Calculated properties

Calculations on GaInMgO₄ (Imma, no. 74) with DD-r2SCANH yield a computed widest gap near the Fermi level of 4.751 eV and a computed gap between filled and empty levels of 4.751 eV.
With DFT-r2SCAN, we obtain for a gold atom occupying a mercury lattice site (Au_Hg) (next to 2 Se and 2 Te) in Hg₃SeTe₂ (Imm2, no. 44) (1/15 substitution) a lattice constant a of 4.534 Å, a lattice constant b of 13.59 Å, a lattice constant c of 6.426 Å, a mean distance from the doped site to its 4 nearest neighbours of 2.661 Å and a change in volume per atom of -1.298 %.
Calculations on PdRu₃Zr₂Si₃(110) surface (Amm2, no. 38) (film 7.1 angstroms in thickness) with WC yield a computed band gap of 0.0 eV.
Calculations on the (100) surface of Rb2NiH4 (I4/mmm) (5.9 Å film) with GAM yield a computed smallest direct gap of 1.561 eV.
Calculations on a neutral missing iron atom (v_Fe) in PdFe₄Hf (F4̄3m, no. 216) (calculated in a cell of 24 atoms) with DFT-HSE06 yield a density of states within about 0.4 eV of the Fermi level of 0.488 states/eV per atom, a spin polarisation near the Fermi level of -28.56 %, a net spin moment of the cell of 39.42 μB and a largest spin moment on one atom of 3.079 μB.
Calculations on a manganese atom occupying a lithium lattice site (Mn_Li) in NbLiO₂ (P6₃/mmc, no. 194) (1/8 substitution) with PBEsol+DMFT yield a largest lasting moment of a d shell in the paramagnet of 4.789 μB and a largest instantaneous moment of a d shell of 4.811 μB.
With PET-MAD-S 1.6 (machine-learned potential), we obtain for AgTi₇C₈ (Fmmm, no. 69) (dopants close together) an interaction energy of the pair (negative for attraction) of -0.109 eV.
Calculations on CuZr₆Te₂ (P6̄2m, no. 189) with DFT-PBEsol yield an elastic constant C33 of 177.9 GPa, an elastic constant C44 of 67.83 GPa, a Poisson's ratio (Hill average) of 0.287, a longitudinal speed of sound in a polycrystal of 5.167 km/s, a transverse speed of sound in a polycrystal of 2.824 km/s and an elastic Debye temperature of 340.8 K.